First-principles data

| compound | space group | system | theory | remark | result |
|---|---|---|---|---|---|
| 3C-SiC | F-43m | Ru on C's site | hybrid DFT (HSE06) | - | highest stable charge state 2 e; lowest stable defect charge state 0.00 e |
| A-type lanthanum sesquioxide | - | substitutional Cl impurity at the O site, site 1a, local environment La: 6, O: 6, mean bond length at the site 2.94 Å | r²SCAN with HSE06 band edges | a lower state may be missing; a further charge may be stable; this method missed its lab check | highest stable charge state 1 e |
| β-gallium sesquioxide | C2/m, #12 | substitutional Mo impurity at the Ga site, 4i Wyckoff site, 4 O neighbours, mean distance 1.85 Å | hybrid DFT (HSE06) | a further charge may be stable | highest stable charge state 3 e; lowest stable defect charge state 0.00 e |
| F adatom on a freestanding 2H-MoSe₂ monolayer | - | - | dielectric-dependent range-separated hybrid r²SCAN | - | most positive stable charge state 1 e; lowest thermodynamically stable charge state -1 e |
| CdI2-type hafnium(IV) sulfide | - | Zn interstitial | r²SCAN+rVV10 with HSE06 band edges | a further charge may be stable; a lower state may be missing | highest stable charge state 2 e; lowest stable defect charge state 0.00 e |
| wurtzite zinc monoxide | P6₃mc, #186 | substitutional Be impurity at the Zn site | DD-RSH-CAM | a further charge may be stable | highest stable charge state 2 e; lowest stable defect charge state 0.00 e |
| wurtzite cadmium monosulfide | - | substitutional La impurity at the Cd site | hybrid DFT (HSE06) | this method missed its lab check | highest stable charge state 1 e; lowest stable defect charge state 0.00 e |
| In₄AsP₃ | P4̄3m, #215 | Ta interstitial, alloy with an ordered atomic arrangement | r²SCAN+rVV10 with HSE06 band edges | a lower state may be missing; a charge may not be stable | highest stable charge state 5 e |